DFT results

The (010) surface of orthorhombic P2 S1 Sc3 (space group Immm) was studied in GGA-PBEsol, where its electron work function equals 3.53 eV. The (010) surface of orthorhombic Nb1 Te5 (space group Cmcm) was studied in r²SCAN, where its electron work function equals 4.41 eV. Within r²SCAN, orthorhombic B3 Cu2 Ir4 (space group Amm2) is found to have an average volume per atom of 11.2 Å^3/atom. The (10$\bar{1}$) surface of monoclinic Ga1 S3 Te2 Y6 (space group C2/m) was studied in r2SCAN+rVV10, where its electron work function equals 2.99 eV. Within r2SCAN+rVV10, hexagonal Ag1 Ba1 Li3 (space group P6$_{3}$/mmc) is found to have a volumetric mass density of 3.40 g/cm³, a ΔE vs. competing phases of 36 meV/atom, a cohesive energy of the solid of 2.11 eV atom⁻¹ and a DOS at E$_{F}$ of 0.40 per eV per atom. Within r2SCAN+rVV10, monoclinic Ho6 P5 (space group C2/m) is found to have a bulk modulus B$_{0}$ of 84 GPa. triclinic Ba3 Cl2 Ga5 K1 Se10 (space group P1) was studied in r2SCAN+rVV10, where its heat of formation equals -1.49 eV atom⁻¹. orthorhombic Ca2 Pd2 Si1 (space group Fdd2) was studied in LDA, where its shear elastic modulus equals 30 GPa and its elastic modulus (E) equals 80 GPa. Within rev-vdW-DF2, (SF6)7(PF6) (space group Im-3m) is found to have an average volume per atom of 14.4 Å^3/atom. Within r²SCAN, orthorhombic Cu5 Si3 Y1 (space group Cmcm) is found to have a mean specific surface energy of the Wulff polyhedron of 1.344 J/m², a Wulff area fraction of the main facet family of 19 %, a flatness of the equilibrium crystal shape of 1.05, an elongation ratio of the Wulff shape of 1.04, a sphericity of the Wulff shape of 0.96 and an E$_{form}$ (5 nm NP) of -0.138 eV atom⁻¹. C40 TaSi2 (space group P6222) was studied in r²SCAN, where its heat of formation equals -0.46 eV atom⁻¹. In experiments on it, the formation enthalpy is -28.5 kcal/mol, or -0.412 eV/atom (hexagonal, 298 K). monoclinic Cu1 P3 Si2 (space group Cc) was studied in r²SCAN, where its bulk modulus B$_{0}$ equals 105 GPa. Within r²SCAN, tetragonal P1 Tb1 Ti1 (space group P4/nmm) (remark: 4f moments left out) is found to have a total magnetic moment per atom of 0.16 μB/atom. The (121) surface of tetragonal S1 Ti2 Zr1 (space group P4$_{2}$/n) was studied in r²SCAN, where its electron work function equals 3.66 eV. Within r2SCANh, triclinic N16 Si1 Ti7 Zn8 (space group P1) is found to have a volumetric mass density of 4.92 g/cm³ and a ΔE vs. competing phases of 9 meV/atom. Within r²SCAN, the (111) surface of LiCu2 (space group Fd-3m) (remark: on (111), O next to Cu and Li, H to Cu) is found to have a r2SCAN final-state (FS) energy of H$_{2}$O split into neighbouring adsorbates of -1.69 eV.